Within DFT (PBEsol), intermetallic Sr<sub>2</sub>Ir in No. 12 is found to have a B<sub>0</sub> of 32 GPa.

Within HSE06 hybrid DFT, intermetallic WRu<sub>2</sub>Zn in No. 225 is found to have a B<sub>0</sub> of 290 GPa.

SnGe<sub>2</sub>SiTe<sub>8</sub> in No. 81 was studied in MACE-MPA-0 (machine-learned potential), where its B<sub>0</sub> equals 14 GPa.

intermetallic PtPd<sub>5</sub> in No. 189 was studied in MACE-MPA-0 (machine-learned potential), where its B<sub>0</sub> equals 158 GPa.

ScCo<sub>2</sub>TaO<sub>6</sub> (scandium cobalt tantalum oxide) in No. 146 was studied in PET-OMat-S (machine-learned potential), where its B<sub>0</sub> equals 169 GPa.

Ti4TaC5 in I4/m was studied in DFT (PBEsol), where its B<sub>0</sub> equals 284 GPa.

Within r2SCAN+rVV10, IrSnTe4 in P2/m is found to have a B<sub>0</sub> of 52 GPa.

Al<sub>2</sub>GaPdIr<sub>2</sub>Zr<sub>3</sub> in No. 38 was studied in PET-MAD-S 1.6 (machine-learned potential), where its B<sub>0</sub> equals 149 GPa.